crystal & symmetry & system & theory & remark & result & observed \\
\hline
orthorhombic SnSrS3 & Cmcm & Sr_i (q = 0) center, 30-atom cell, from the pure elements & PET-OMAD-S+D3(BJ) (machine-learned potential) & - & defect formation enthalpy ΔHf -0.6 eV & - \\
hexagonal PdZrAs & P63/mmc & V_Zr (q = 0) center (site 2 of 2), 36-atom cell, from the pure elements & PET-MAD-S 1.6 (machine-learned potential) & - & defect formation enthalpy ΔHf 2.5 eV & - \\
trigonal NiCo3Rh2 & P3m1 & - & vdW-DF-cx & - & net magnetization 1.0 μB/atom & - \\
tetragonal Al2YLa (110) surface & P4/mmm & 20.6 Å film & r2SCAN+rVV10 & - & work function Φ 3.1 eV & - \\
monoclinic CuNaRbP & P21/m & Cu_Na (q = 0) center, 32-atom cell, from the pure elements & DFT (PBEsol) & - & defect formation enthalpy ΔHf 1.0 eV & - \\
tetragonal SnAuMg2 (110) surface & P4/mmm & 6.9 Å film & r2SCAN+rVV10 & - & work function Φ 4.2 eV & - \\
ScAuGa & P-6m2 & - & DFT (r2SCAN) & - & density of electronic states g(E) within roughly 0.4 eV on either side of the Fermi level 0.444 states/eV per atom & - \\
BiSeBr & - & S_Se center in a sheet, 1 in 12 & HISS & - & computed max. energy gap near EF 2.482 eV; computed E_LUMO − E_HOMO 2.482 eV & - \\
triclinic Zn11HfMg & P-1 & Li_Zn center (site 5 of 7), 1 in 22 & PET-OMat-S (machine-learned potential) & - & energy of substitution -0.3 eV & - \\
rhombohedral UCaO4 & - & - & hybrid DFT (HSE06) & - & computed band gap 3.8 eV & - \\
monoclinic Ga4SrO7 & C2/c & P_O center (site 1 of 4), 1 in 14 & DFT (PBEsol) & doubtful & net μ_spin per cell 0.499 Bohr magnetons; maximum site-projected spin moment 0.150 Bohr magnetons & - \\
hexagonal Co11Ir & P-6m2 & Rh_Co center (site 3 of 6), 9.09% Rh & PBEsol+DMFT & - & largest local d moment surviving at long times in the paramagnet 0.762 Bohr magnetons; max. instantaneous d moment 1.629 Bohr magnetons & - \\
tetragonal Nb4TaCN4 (110) surface & I4mm & 8.8 Å film & hybrid DFT (HSE06) & doubtful: it includes the strain energy of another functional's geometry & γ_surf 1.4 J/m2 & - \\
rhombohedral Bi3Ga2AlCs3H3 & R3 & - & HISS+SOC & - & computed band gap 0.3 eV & - \\
monoclinic AgRbCsSb & P21/m & V_Sb (q = 0) center, 32-atom cell & DFT (r2SCAN) & doubtful: the moment doesn't fit the electron count, so bands are partly filled on this k-mesh & net μ_spin per cell 0.744 Bohr magnetons; maximum site-projected spin moment 0.043 Bohr magnetons & - \\
orthorhombic VAgK2Se4 & Fddd & As_Se center, 1 in 16 & optB88-vdW & - & computed E_LUMO − E_HOMO 0.245 eV & - \\
tetragonal In12AgMg3 & P4/mmm & - & hybrid DFT (HSE06) & - & formation enthalpy 0.0 eV per atom & - \\
rhombohedral KB2SbO6 & R-3 & O_i (q = 0) center, 40-atom cell, from the pure elements & DFT (PBEsol) & - & defect formation enthalpy ΔHf 1.6 eV & - \\
MnPd12Au3 & P4/mmm & Co substituting for Pd (site 5 of 5), 1 in 24 & PET-OMat-S (machine-learned potential) & - & energy of substitution 0.4 eV & - \\
Ta3NbW4 & Pmmm & Sc substituting for Ta (site 1 of 2), 16.7% Sc & DFT (r2SCAN) & - & density of electronic states g(E) within roughly 0.4 eV on either side of the Fermi level 0.859 states/eV per atom & - \\
tetragonal VTaO5 (100) surface & P4/n & 10.2 Å film & SevenNet-0 (machine-learned potential) & doubtful: the cell's symmetry or starting geometry may have kept it from a lower structure & γ_surf 0.7 J/m2 & - \\
hexagonal SnNiMg14 & P-6m2 & - & HISS & - & density of electronic states g(E) within roughly 0.4 eV on either side of the Fermi level 0.293 states/eV per atom & - \\
Sc2NiAl4Si2 & - & (001) film, about 9 Å thick (on the ordered crystal's own axes) & TM & - & density of electronic states g(E) within roughly 0.2 eV on either side of the Fermi level 0.643 states/eV per atom & - \\
ScLiHfSe4 & Imma & - & PET-MAD-S 1.6 (machine-learned potential) & - & mean atomic volume 24 A^3/atom & - \\
Ti2Sn3Se10 & C2/m & - & r2SCAN+D3(BJ) & - & formation enthalpy -0.7 eV per atom & - \\
Y6ScGaN8 & P2/m & neutral Y vacancy (site 3 of 4), 32-atom cell & r2SCAN+D3(BJ)-ATM & doubtful: the moment doesn't fit the electron count, so bands are partly filled on this k-mesh & net μ_spin per cell 1.951 Bohr magnetons; maximum site-projected spin moment 0.388 Bohr magnetons & - \\
orthorhombic LaMgNO & Pca21 & V_O (q = 0) center, 32-atom cell & DFT (r2SCAN) & - & mean outward NN displacement Δr around the defect -0.017 Å; largest displacement magnitude among host-lattice atoms 0.076 Å & - \\
trigonal Sc10Ge3Te3 & P31m & As_Ge center, 1 in 9 & DFT (r2SCAN) & - & energy of substitution -0.7 eV & - \\
cubic AlCuNiTi (110) surface & F-43m & 8.3 Å film & hybrid DFT (HSE06) & doubtful: it includes the strain energy of another functional's geometry & γ_surf 2.0 J/m2 & - \\
Hf2Zr2FeNiAs2 & Pm & - & DFT (r2SCAN) & - & lattice constant a 5.314 Å; lattice constant b 3.681 Å; cell parameter along the c axis 7.538 Å; D_calc 9.586 g/cm³; mean nearest-neighbour (NN) spacing 2.529 Å; mean separation ⟨d⟩ between zirconium and its 7 closest neighbors 2.781 Å & - \\
orthorhombic In2S3 (010) surface & Fddd & 8.0 Å film & hybrid DFT (HSE06) & doubtful: this method may have relaxed the cell to another structure than the given one & computed smallest valence-to-conduction band gap at the same k-point 2.303 eV & bulk In2S3 (β, tetragonal, spinel type, I41/amd): smallest direct gap = 2.03 eV \\
Ba4Al3InSn4H4 & P3m1 & - & DFT (PBEsol) & doubtful: two programs disagree under PBEsol & orientationally averaged effective hole mass (harmonic average) 0.150 m_e & - \\